Simulation summary

Compound	System	Method	Remark	Result
PdCu₃/AlGaAs₂(110)	-	r2SCAN with HSE06 band edges	this method failed its lab check	n-type Schottky barrier height 1.00 eV; p-type Schottky barrier height 0.74 eV
Pd₂B/GaN(0001̄)	-	DFT (r2SCAN)	-	γ_int 1.20 J/m^2
Er₃Si₅(0001)/Si(111) interface with Ga substituted for Si	1.3×10¹⁴ atoms/cm²	hybrid DFT (HSE06)	a nearly equal site gives another shift; an idealized interface; the same calculation in r2SCAN failed its lab check	energy of the substitutional solute deep inside the Si region, relative to the primary interface site 1.02 eV; energy for Si-site substitution in the third atomic layer of Si with respect to the main interfacial site 0.40 eV; E(Si site, 2nd atomic layer of Si) − E(main interface site) 0.00 eV; solute energy relative to the main interface site (substituted for Si, second atomic layer on the Er₃Si₅ side) 0.04 eV; energy at the Si site in bulk Er₃Si₅ relative to the main interface site -0.11 eV
P3̄m1 HfSe₂(0001)/I4̄2d AgInTe₂(001) interface	-	r2SCAN+rVV10	-	interface separation energy 0.14 J/m^2; shortest interfacial contact distance 3.68 Å; interface dipole potential step ΔV 0.04 eV
film of In(101) on O-terminated PtCoO₂(011̄1)	-	r2SCAN+rVV10	this method failed its lab check	work of interfacial separation per unit area 2.11 J/m^2; min(W_sep, 2γ_metal) 1.03 J/m^2; contact angle 0 degrees
In₀.₈₁₂₅Al₀.₁₈₇₅P₀.₄₃₇₅Sb₀.₅₆₂₅/GaSb interface, pseudomorphic on GaSb(001)	-	HSE06 + spin-orbit coupling	-	band offset CBM(GaSb) − CBM(In₀.₈₁₂₅Al₀.₁₈₇₅P₀.₄₃₇₅Sb₀.₅₆₂₅) 0.178 eV; band offset VBM(In₀.₈₁₂₅Al₀.₁₈₇₅P₀.₄₃₇₅Sb₀.₅₆₂₅) − VBM(GaSb) -0.329 eV; calculated bandgap of In₀.₈₁₂₅Al₀.₁₈₇₅P₀.₄₃₇₅Sb₀.₅₆₂₅ 0.740 eV; calculated bandgap of GaSb 0.589 eV
film of Sb(0001) on IrO₂(110)	-	r2SCAN+rVV10	this method failed its lab check	work of interfacial separation per unit area 1.41 J/m^2; min(W_sep, 2γ_metal) 0.60 J/m^2; contact angle 0 degrees
Pbam Ti₉Se₂(010)/P4₂/mnm IrO₂(100) interface	-	r2SCAN+rVV10	-	interface separation energy 5.20 J/m^2; shortest interfacial contact distance 1.85 Å; work function of Ti₉Se₂ minus that of IrO₂ -2.16 eV
Cu(111) on V2O5(001) (shcherbinaite structure)	-	r2SCAN+rVV10	this method failed a lab check: a work of adhesion's change between two substrates	work of interfacial separation per unit area 1.08 J/m^2; min(W_sep, 2γ_metal) 1.08 J/m^2; contact angle 115 degrees
I4̄2d MgGeAs₂(110)/I4̄2d CdGeAs₂(110) heterointerface, fit 3	-	r2SCAN+rVV10	this method missed its lab check	band offset VBM(MgGeAs₂) − VBM(CdGeAs₂) -0.27 eV; band offset CBM(MgGeAs₂) − CBM(CdGeAs₂) 0.82 eV
Y₅Si₃/Si(100), with Li segregated at the interface	-	DFT (r2SCAN)	-	γ_int 0.22 J/m^2
InP/In₀.₅Al₀.₁₂₅Ga₀.₃₇₅As interface, pseudomorphic on InP(001)	-	HSE06 + spin-orbit coupling	-	band offset CBM(In₀.₅Al₀.₁₂₅Ga₀.₃₇₅As) − CBM(InP) -0.182 eV; band offset VBM(InP) − VBM(In₀.₅Al₀.₁₂₅Ga₀.₃₇₅As) -0.377 eV; calculated bandgap of InP 1.384 eV; calculated bandgap of In₀.₅Al₀.₁₂₅Ga₀.₃₇₅As 0.825 eV
P3̄m1 HfS₂(0001)/P6₃cm GdInO₃(112̄0) heterointerface	-	r2SCAN+rVV10 with HSE06 band edges	4f levels left out	band offset VBM(HfS₂) − VBM(GdInO₃) -0.36 eV; band offset CBM(HfS₂) − CBM(GdInO₃) -2.05 eV
TiAl/6H-SiC(0001̄)	-	DFT (r2SCAN)	-	γ_int 0.69 J/m^2
I4/mcm CuAl₂(211)/I4₁/amd SrCu₂O₂(100) interface	-	r2SCAN+rVV10	-	shortest interfacial contact distance 1.71 Å; interface dipole potential step ΔV 1.10 eV
F4̄3m InSb(100)/P4̄m2 HgCdTe₂(001) [zincblende (100)] heterointerface	-	r2SCAN+rVV10 with dielectric-dependent hybrid r2SCAN band edges	not checked against measurements	band offset VBM(InSb) − VBM(HgCdTe₂) 0.28 eV; band offset CBM(InSb) − CBM(HgCdTe₂) -0.15 eV